Calculations on Mn<sub>2</sub>HgSrBa<sub>3</sub>O<sub>9</sub> (space group No. 150) with r2SCAN+U yield a volumetric mass density of 6.70 g/cm3.

With r²SCAN, we obtain for intermetallic Sc<sub>4</sub>Ru<sub>3</sub>In (space group No. 123) a volumetric mass density of 6.96 g/cm3, a formation energy ΔE<sub>cp</sub> relative to the most competing phases of -3 meV/atom, a cohesive energy of 5.30 eV/atom and a density of states at the Fermi energy of 0.50 per eV per atom.